GGA-PBEsol predicts that orthorhombic Co6Al5Ge (space group Cmmm) has an electronic density of states near the Fermi level (within about 0.4 eV) of 0.548 states/eV per atom, a spin polarisation in the vicinity of the Fermi level of 20.52 % and a highest spin moment of any atom of 0.288 μ_B.
HSE12s gives Ir2Co3Ni3 (space group Pmm2) (1 + 1 superlattice) an electronic density of states near the Fermi level (within about 0.4 eV) of 0.442 states/eV per atom, a spin polarisation in the vicinity of the Fermi level of -27.98 % and a highest spin moment of any atom of 2.392 μ_B.
AM05 predicts that Mo2CoCu (space group Pmm2) has an electronic density of states near the Fermi level (within about 0.4 eV) of 0.806 states/eV per atom.
r²SCAN gives rhombohedral MgZr2 (space group R-3m) an electronic density of states near the Fermi level (within about 0.4 eV) of 0.738 states/eV per atom.
OFR2 gives trigonal Ir2Pb3 (space group P-3m1) an electronic density of states near the Fermi level (within about 0.4 eV) of 0.495 states/eV per atom.
GGA-PBEsol predicts that cubic IrPtAl2 (space group Fm-3m) (1/1 superlattice) has an electronic density of states near the Fermi level (within about 0.4 eV) of 0.532 states/eV per atom.
r²SCAN predicts that hexagonal InSn (space group P-6m2) (3/3 superlattice) has an electronic density of states near the Fermi level (within about 0.4 eV) of 0.515 states/eV per atom.
rSCAN predicts that orthorhombic CoRhIn4 (space group Pmmm) (1/1 superlattice) has an electronic density of states near the Fermi level (within about 0.4 eV) of 0.560 states/eV per atom.
LDA gives CrB-type YGe (space group Cmcm) an electronic density of states near the Fermi level (within about 0.4 eV) of 0.533 states/eV per atom.
r2SCAN+rVV10 predicts that NbSeS (space group P3m1) (3 + 3 superlattice) has an electronic density of states near the Fermi level (within about 0.4 eV) of 0.702 states/eV per atom.
WC gives W4B3C3 (space group Amm2) (1 + 1 superlattice) (remark: doubtful: the cells may differ in a second way, such as a distortion that only some of them made, so their differences needn't come from the stated change) an electronic density of states near the Fermi level (within about 0.4 eV) of 0.368 states/eV per atom.
OFR2 predicts that rhombohedral ordered Pd3Al0.5In0.5 (space group R-3m) (2/2 superlattice) has an electronic density of states near the Fermi level (within about 0.4 eV) of 0.750 states/eV per atom.